Computed values

compound  symmetry  case  experiment  functional  remark  result
(001) orthorhombic scandium carbide Sc₃C₂ surface  Fddd, #70  -  -  r²SCAN  -  γ_surf 1.5 J m-2
NaBe4TaO7  P63mc  -  -  r²SCAN  -  crystal density 5.12 g/cm3; E_hull (compound itself excluded from the hull) 15 meV per atom; atomization energy per atom 6.33 eV/atom
tetragonal manganese iron vanadium nitride Mn₁₅FeV₄N₂₀  P4/m, #83  -  -  HSE06  -  calculated energy band gap 0.0 eV
monoclinic zirconium niobium carbide Zr₂Nb₂C₃  C2/m, #12  -  -  r²SCAN  -  elongation of the equilibrium crystal shape 1.02; Wulff shape flatness 1.05; dominant facet family's share of the equilibrium crystal shape (ECS) area 58 %; area-averaged γ of the equilibrium crystal shape (ECS) 2.14 J m-2; energy of formation of a 5 nm nanocrystal -0.576 eV/atom; equilibrium morphology sphericity 0.85
Sm2Ge2O7  Fd-3m  -  -  r²SCAN  -  crystal density 7.27 g/cm3; E_hull (compound itself excluded from the hull) 30 meV per atom
tetragonal lithium indium hafnium sulfide LiInHf₂S₆  I4₁/amd, #141  -  -  HSE06  -  calculated energy band gap 2.3 eV
(110) beta-tin tungstate surface  -  -  -  r²SCAN  -  γ_surf 0.3 J m-2
Y2CBr2  R-3m  -  -  HSE06  -  calculated energy band gap 1.6 eV
Li4Zn2GaSbSe2S6  C2  (111) surface  -  G0W0@r²SCAN, with the vacuum from r²SCAN  from the mean of two faces 0.8 eV apart; about 0.8 eV more on a face of like energy  E_vac − E_VBM at the G0W0 level 6.90 eV; depth of the G0W0 quasiparticle conduction band edge below the vacuum level 4.11 eV
YCu4Al8  I4/mmm  (310) surface  -  r²SCAN  -  E_vac − EF 4.2 eV
Cu2Ti3Ta2O13  C2/c  (010) surface  -  r²SCAN+U  -  γ_surf 1.2 J m-2
cubic lithium oxide  Fm-3m, #225  gap: HSE06, wavelength: 589, thickness: 500  refractive index = 1.644 (at 589.3 nm, 293 K)  an independent-particle absorption spectrum (r²SCAN, shifted to HSE06's gap)  -  calculated energy of the absorption threshold above the fundamental gap 0.51 eV; refractive index at 589 nm 1.63; birefringence at 589 nm 0.000